{"formula": "AlF2I adsorbed on Al-terminated Al3Ti(110)", "xc": "optB88-vdW//rev-vdW-DF2", "remark": "the same calculation in rev-vdW-DF2 missed its lab check on binding energies", "adsorption free energy in the harmonic approximation at 200 °C and 10 Pa [eV]": -0.93, "adsorption free energy in the harmonic approximation at 300 °C and 10 Pa [eV]": -0.66, "adsorption free energy in the harmonic approximation at 400 °C and 10 Pa [eV]": -0.39}
{"formula": "SiH3F adsorbed on Si-terminated CoSi2(111)", "xc": "r2SCAN+rVV10//rev-vdW-DF2", "remark": "the same calculation in rev-vdW-DF2 missed its lab check on binding energies", "adsorption free energy in the harmonic approximation at 200 °C and 10 Pa [eV]": 0.79, "adsorption free energy in the harmonic approximation at 300 °C and 10 Pa [eV]": 0.99, "adsorption free energy in the harmonic approximation at 400 °C and 10 Pa [eV]": 1.19}